Calculated properties

- elementary step NH3* → NH2* + H* on the Ru(10-15) surface precovered by 2.4 Me-amd nm⁻², 1.69 nm² cell, Me-amd: N,N'-dimethylacetamidinate: r²SCAN+rVV10//rev-vdW-DF2 (remark: not checked against measurements) reaction energy at infinite separation of the adsorbed species -0.54 eV
- PbZrO3 [Pbam], point defect Si(Pb), on the 4g site with 4 O neighbours at a mean 2.50 Å: HSE06 (remark: a lower state may be missing) highest stable defect charge state 2 e
- amorphous Ga-Zn-O with Ga:Zn = 1:1, O atom (bonded to 2 Ga and 2 Zn; 4.00 Å from the defect) at interstitial H (charge +1; as a hydroxyl; nearest metals Zn at 2.4 Å, Zn at 2.5 Å, Zn at 2.5 Å, Ga at 3.0 Å and Zn at 3.0 Å): r²SCAN (remark: such values missed their lab check; a learned potential made the glass) C_Q (e²qQ/h) of ¹⁷O 1.40 MHz, η (EFG) 0.77
- reaction of Si(OH)3-H with aqueous H3O⁺ that breaks the Si-H bond by acid hydrolysis, 3 further explicit waters, etchant at 1 mol/L, associative path: r²SCAN-D4/SMD//B3LYP-D4 (remark: this method missed its lab check; probably too high, as the hydronium must stay beside the bond) ΔG_RC relative to isolated reactants (T = 25 °C) 21.7 kJ mol⁻¹, Gibbs free energy at 25 °C of adduct intermediate Int1 referenced to the infinitely separated reactants 61.9 kJ mol⁻¹, ΔG of the second intermediate vs. separated reactants (adduct, 25 °C) 58.7 kJ mol⁻¹, Gibbs energy of the third transition state relative to the separated reactants (Si-H breaks and 2 H transfers, 25 °C) 99.6 kJ/mol
- the second intermediate in the aqueous cleavage of the Si-Ge bond of SiH2(OH)-GeH3 (a cluster model of SiGe) by water (helped by NH3), 3 further explicit waters, etchant at 1 mol/L, associative path; at this point: with the bond broken and a new group on the center: ωB97M-V/SMD//B3LYP-D4 intrinsic atomic orbital (IAO) charge on the Si center 1.36 e, leaving-germanium IAO charge -0.37 e
- Cl at the Σ3 (111)[1-10] symmetric tilt grain boundary in bcc W, one solute atom per 0.70 nm²: PBEsol (remark: only its sign in r2SCAN was checked against measurements) Rice-Wang change in cleavage work per impurity atom (negative when embrittling), impurity at its minimum-energy site on either cleaved surface -4.43 eV
- SiH3 adsorbed on Mo(321) with a precoverage of 3.6 N(CH3)2 nm⁻², 1.11 nm² cell: optB88-vdW//rev-vdW-DF2 (remark: the same calculation in rev-vdW-DF2 missed its lab check on clean surfaces; an adsorbed state may be short-lived) formation energy relative to SiH4(g) and H2(g) -1.41 eV, change in adsorption energy relative to the clean surface (positive = weaker binding) 0.84 eV
- uncoated rutile-phase SnO2(110), ordered monolayer of the carboxylic acid C7H5F9O2 (R-COOH → RCOO* + H*, R = 1H,1H,2H,2H-perfluorohexyl, H* on a surface anion), 3.11 molecules per nm², 2 per cell: r²SCAN+rVV10 on rev-vdW-DF2 geometries (remark: this kind of calculation missed its lab check; sensitive to the slab's thickness; such changes were mostly too negative) vacuum level shift ΔE_vac on coating, excluding band bending -0.20 eV